With DFT (r2SCAN), we obtain for Sc2YN3 (P-3m1) a mean net atomic charge of Y from Bader analysis of 1.93 e, a mean net atomic charge of Sc from Bader analysis of 1.89 e and a mean net atomic charge of N from Bader analysis of -1.91 e.
With r²SCAN+rVV10, we obtain for AlGaCaSe4 (P4/nbm) an electron effective mass of 0.37 m₀.
With r²SCAN+rVV10, we obtain for IrPt5Se12 (C2/m) a density of states at the Fermi energy of 0.22 per eV per atom.
With r²SCAN+rVV10, we obtain for β-antimony telluride an elastic stiffness constant C11 of 76.6 GPa, an elastic stiffness constant C12 of 47.2 GPa, an elastic stiffness constant C13 of -1.0 GPa, an elastic stiffness constant C22 of 81.6 GPa, an elastic stiffness constant C23 of 5.9 GPa and an elastic stiffness constant C33 of 146 GPa.
Calculations on PtRh2Mg3 (P-3m1) with DFT (r2SCAN) yield a distance between the nearest magnesium and rhodium atoms of 2.66 Å and a distance between the nearest magnesium and platinum atoms of 2.69 Å.
With DFT (r2SCAN), we obtain for RhBa2OF6 (Cc) a magnetization M of 0.00 μB/atom.
With hybrid DFT (HSE06), we obtain for SnK8Sb4 (Fd-3m) a calculated band gap of 0.84 eV.
Calculations on V2Eu3O8 (C2) with DFT (r2SCAN) yield an atomic volume of 13.6 Å³ per atom.